DFT results

At the EAM (force field) level, FeCoPd5 (R3m) shows a G_H of 57.14 GPa, a Young's modulus (Voigt–Reuss–Hill average) of 155.9 GPa, a C11 of 289.4 GPa, a C12 of 154.4 GPa, a C13 of 133.1 GPa and a C33 of 297.6 GPa.
According to MACE-MPA-0 (machine-learned potential), the W-Cr-Ir compound WCrIr6 (P4/mmm, #123) has a G_H of 234.4 GPa, a Young's modulus (Voigt–Reuss–Hill average) of 575.8 GPa, a C11 of 689.8 GPa, a C12 of 150.8 GPa, a C13 of 221.5 GPa and a C33 of 612.2 GPa.
At the GGA-PBEsol level, HfTiN (P4/nmm) (on the lattice of HfCrN) (remark: doubtful) shows a G_H of 133.7 GPa, a Young's modulus (Voigt–Reuss–Hill average) of 347.7 GPa, a C33 of 367.7 GPa, a ν_H of 0.300, a polycrystalline longitudinal sound velocity of 6.392 km/s and a polycrystalline transverse sound velocity of 3.417 km/s.
According to SevenNet-l3i5 (machine-learned potential), Li2Al2GeO6 (C2/m, #12) has a G_H of 67.13 GPa, a Young's modulus (Voigt–Reuss–Hill average) of 168.2 GPa, a ν_H of 0.253, a polycrystalline longitudinal sound velocity of 7.310 km/s, a polycrystalline transverse sound velocity of 4.204 km/s and a Debye temperature from elastic constants of 658.6 K.
At the SevenNet-l3i5 (machine-learned potential) level, cesium rubidium gold selenide (CsRbAu6Se4) (Cm, #8) shows a G_H of 9.52 GPa, a Young's modulus (Voigt–Reuss–Hill average) of 25.90 GPa, a ν_H of 0.360, a polycrystalline longitudinal sound velocity of 2.211 km/s, a polycrystalline transverse sound velocity of 1.035 km/s and a Debye temperature from elastic constants of 116.1 K.
According to MACE-MPA-0 (machine-learned potential), the Sc-Pt-Ni-Ga compound Sc4PtNi2Ga (R-3m, #166) has a G_H of 44.60 GPa, a Young's modulus (Voigt–Reuss–Hill average) of 116.8 GPa, a C11 of 168.3 GPa, a C12 of 72.29 GPa, a C13 of 67.37 GPa and a C33 of 167.2 GPa.
At the PET-MAD-S 1.6 (machine-learned potential) level, Sc2Ag2Cu2CdIn (P-4m2, #115) shows a G_H of 26.17 GPa, a Young's modulus (Voigt–Reuss–Hill average) of 71.09 GPa, a C11 of 139.3 GPa, a C12 of 32.80 GPa, a C13 of 78.07 GPa and a C33 of 94.81 GPa.
At the PET-OMat-S+D3(BJ) (machine-learned potential) level, Ga4C2SSe (I-4) (on the lattice of Al4C2SSe) shows a G_H of 66.43 GPa, a Young's modulus (Voigt–Reuss–Hill average) of 168.8 GPa, a C11 of 186.0 GPa, a C12 of 85.21 GPa, a C13 of 96.16 GPa and a C33 of 176.0 GPa.
According to MACE-MPA-0 (machine-learned potential), Sc2NiGa (P4/mmm) has a G_H of 41.96 GPa, a Young's modulus (Voigt–Reuss–Hill average) of 108.0 GPa, a C11 of 130.8 GPa, a C12 of 64.07 GPa, a C13 of 64.21 GPa and a C33 of 113.1 GPa.
According to PET-MAD-S 1.6 (machine-learned potential), ScPd6Pb2 (P-62m) has a G_H of 27.78 GPa, a Young's modulus (Voigt–Reuss–Hill average) of 76.90 GPa, a C11 of 161.7 GPa, a C12 of 99.62 GPa, a C13 of 91.52 GPa and a C33 of 123.0 GPa.
According to PET-OMAD-S (machine-learned potential), Sn3Ge6C (R3m, #160) has a G_H of 20.85 GPa, a Young's modulus (Voigt–Reuss–Hill average) of 55.68 GPa, a C11 of 73.65 GPa, a C12 of 38.20 GPa, a C13 of 46.31 GPa and a C33 of 114.0 GPa.
According to r²SCAN, zinc titanium hydride (ZnTiH6) (Fm-3m, #225) (remark: doubtful: the cell is unstable against strain in DFT) has a G_H of 23.93 GPa, a Young's modulus (Voigt–Reuss–Hill average) of 62.80 GPa, a C11 of 123.9 GPa, a C12 of 21.63 GPa, a C44 of 13.60 GPa and a ν_H of 0.312.
According to r2SCAN+rVV10, C20H8Cl2Mn2O8S2 (P-1, #2) has a G_H of 5.56 GPa, a Young's modulus (Voigt–Reuss–Hill average) of 14.54 GPa and a ν_H of 0.307.
At the PET-MAD-S 1.6 (machine-learned potential) level, hafnium niobium carbide (Hf2Nb2C3) (C2/m, #12) shows a G_H of 134.0 GPa, a Young's modulus (Voigt–Reuss–Hill average) of 326.9 GPa, a ν_H of 0.220, a polycrystalline longitudinal sound velocity of 6.021 km/s, a polycrystalline transverse sound velocity of 3.609 km/s and a Debye temperature from elastic constants of 501.2 K.
According to PET-OMat-S (machine-learned potential), the Ce-Pt-Zn-Al compound Ce2Pt4ZnAl3 (P-4m2, #115) has a G_H of 17.94 GPa, a Young's modulus (Voigt–Reuss–Hill average) of 51.02 GPa, a C11 of 130.6 GPa, a C12 of 81.24 GPa, a C13 of 107.4 GPa and a C33 of 148.9 GPa.
According to PET-OMat-S (machine-learned potential), Sc2Ni2Ge3 (Cmcm) has a G_H of 64.12 GPa, a Young's modulus (Voigt–Reuss–Hill average) of 162.2 GPa, a ν_H of 0.265, a polycrystalline longitudinal sound velocity of 5.645 km/s, a polycrystalline transverse sound velocity of 3.192 km/s and a Debye temperature from elastic constants of 419.2 K.
At the r²SCAN level, CdHfO3 (R-3) shows a G_H of 52.05 GPa, a Young's modulus (Voigt–Reuss–Hill average) of 140.8 GPa, a C11 of 290.9 GPa, a C12 of 159.9 GPa and a C13 of 100.6 GPa.
According to MACE-MPA-0 (machine-learned potential), CaZnOTe (P63mc, #186) has a G_H of 22.30 GPa, a Young's modulus (Voigt–Reuss–Hill average) of 58.01 GPa, a C11 of 93.80 GPa, a C12 of 42.90 GPa, a C13 of 25.94 GPa and a C33 of 69.50 GPa.
At the GGA-PBEsol level, Na5CoSeO2 (P4/mmm) shows a G_H of 19.46 GPa, a Young's modulus (Voigt–Reuss–Hill average) of 49.65 GPa, a C11 of 68.14 GPa, a C12 of 10.44 GPa, a C13 of 21.64 GPa and a C33 of 97.19 GPa.
At the EAM (force field) level, the Pt-Ni-Cu compound PtNi2Cu3 (Amm2, #38) shows a G_H of 60.01 GPa, a Young's modulus (Voigt–Reuss–Hill average) of 160.2 GPa, a ν_H of 0.335, a polycrystalline longitudinal sound velocity of 4.491 km/s, a polycrystalline transverse sound velocity of 2.236 km/s and a Debye temperature from elastic constants of 330.0 K.
According to MACE-MPA-0 (machine-learned potential), the Mn-Zn-Cd compound MnZn4Cd2 (I4/mmm, #139) (remark: not the ground state) has a G_H of 28.17 GPa, a Young's modulus (Voigt–Reuss–Hill average) of 73.82 GPa, a C11 of 113.3 GPa, a C12 of 30.21 GPa, a C13 of 50.16 GPa and a C33 of 95.53 GPa.
According to PET-OMat-S (machine-learned potential), titanium niobium chromium carbide (Ti2NbCrC3) (Cm, #8) has a G_H of 127.0 GPa, a Young's modulus (Voigt–Reuss–Hill average) of 315.6 GPa, a ν_H of 0.243, a polycrystalline longitudinal sound velocity of 8.051 km/s, a polycrystalline transverse sound velocity of 4.694 km/s and a Debye temperature from elastic constants of 689.0 K.
At the SevenNet-0 (machine-learned potential) level, the V-Ag compound VAg3 (Pm-3m, #221) shows a G_H of 30.11 GPa, a Young's modulus (Voigt–Reuss–Hill average) of 82.63 GPa, a C11 of 132.3 GPa, a C12 of 95.10 GPa, a C44 of 41.61 GPa and a ν_H of 0.372.
According to PET-OMat-S (machine-learned potential), the Nb-Mn-Pt compound Nb2Mn3Pt (P63/mmc, #194) has a G_H of 77.41 GPa, a Young's modulus (Voigt–Reuss–Hill average) of 207.2 GPa, a C11 of 312.2 GPa, a C12 of 146.7 GPa, a C13 of 171.2 GPa and a C33 of 320.7 GPa.